At the DFT-r2SCAN level, a Ga atom (neighbours O at 1.81, 1.86, 1.88 and 1.90 Å; H at 2.10 Å; nearest metal Zn at 2.97 Å; 2.1 Å from the defect) at interstitial H (charge 0; as H on metal; nearest metals Zn at 1.7 Å, Ga at 2.1 Å, Zn at 2.8 Å, Ga at 3.2 Å and In at 3.4 Å) in a-InGaZnO4 obtained at a quenching rate of 3 K ps⁻¹ (remark: a learned potential made the glass; this form is never the stable one in HSE06) shows a s-channel spin population in the atom's projector augmented-wave sphere of -0.005 electrons, a p-electron spin moment of the atom within its PAW sphere of -0.007 electrons and a local d spin magnetization in the PAW sphere of 0.006 electrons.
According to HSE06 on r2SCAN geometries, a Ga atom (neighbours O at 1.81, 1.81 and 1.83 Å; nearest metal Ga at 3.12 Å; 1.88 Å from the defect) at an O vacancy holding one H (charge 0; as H on metal; the missing O was bonded to 1 In and 2 Ga; nearest metals Ga at 1.8 Å, Ga at 1.9 Å, In at 2.2 Å, Ga at 3.5 Å and Ga at 3.8 Å) in a-In–Ga–Zn–O with cation ratio In:Ga:Zn = 2:3:1 (remark: a learned potential made the glass; this form is never the stable one in HSE06) has a s-channel spin population in the atom's projector augmented-wave sphere of 0.020 electrons, a p-electron spin moment of the atom within its PAW sphere of 0.046 electrons and a local d spin magnetization in the PAW sphere of 0.012 electrons.
At the LAK on r2SCAN geometries level, an O atom (neighbours Ga at 1.86 Å (which has 4 O), Ga at 1.88 Å (4 O), Ga at 1.92 Å (3 O); 3.09 Å from the defect) at an O vacancy (charge +1; the missing O was bonded to 2 Ga and 1 Zn; nearest metals Ga at 1.8 Å, Zn at 2.2 Å, Ga at 2.9 Å, Zn at 2.9 Å and Ga at 3.2 Å) in a-GaZnO (Ga:Zn = 1:1) (remark: a learned potential made the glass; this form is never the stable one in HSE06) shows a s-channel spin population in the atom's projector augmented-wave sphere of 0.006 electrons and a p-electron spin moment of the atom within its PAW sphere of 0.037 electrons.
At the LAK on r2SCAN geometries level, an O atom (neighbours Ga at 1.87 Å (which has 4 O), Ga at 1.89 Å (4 O), Ga at 2.14 Å (5 O); 2.82 Å from the defect) at an O vacancy (charge +1; the missing O was bonded to 3 Ga; nearest metals Ga at 1.7 Å, Ga at 2.0 Å, Ga at 2.3 Å, Ga at 3.1 Å and Ga at 3.6 Å) in Ga2O3 in the amorphous state (remark: a learned potential made the glass; this form is never the stable one in HSE06) shows a s-channel spin population in the atom's projector augmented-wave sphere of 0.008 electrons and a p-electron spin moment of the atom within its PAW sphere of 0.057 electrons.